Calculated properties

acetylacetone (enol) adsorbed on TiN(111), with a full layer of O in the places of the next N, intact molecule, surface coverage 1.08 nm^-2 | rev-vdW-DF2 (remark: an idealized termination; at best metastable, as a reacted form is lower in r2SCAN+rVV10; a bond of the surface opens) | shortest adsorbate–surface O–Ti distance 1.92 angstrom